{"formula": "OH-terminated bixbyite In₂O₃(111) with a bridging OH density of 3.4 nm⁻²", "case": "surface In atom (bonded to 5 O, and to O of the adsorbate; 1.2 Å below the adsorbate-free surface's top heavy atom; In-O 2.10 to 2.34 Å, In-adsorbate O 2.33 Å) beside intact adsorbed HCOOH, coverage = 0.56/nm2", "xc": "PBEsol ΔSCF on r2SCAN+rVV10 geometries", "remark": "its calibration, in a metal, may not carry over; at best metastable, as a reacted form is lower", "EB(In 3d5/2) (adsorbate-free surface E_vac = 0, calibrated to one experimental line) [eV]": 448.35}